r2SCAN+rVV10 run on one Co atom on free-standing pristine graphene, at 6% biaxial tension, where it lands (remark: the spin state depends on the k-mesh) finished: Co magnetic moment (Hirshfeld) = 1.35 μ_B, net magnetic moment (spin) = 1 μ_B
r2SCAN+rVV10 run on one Co atom on free-standing pristine monolayer 1H-WSe2, at 6% biaxial tension, where it lands (remark: the spin state depends on the k-mesh) finished: Co magnetic moment (Hirshfeld) = 1.90 μ_B, net magnetic moment (spin) = 3 μ_B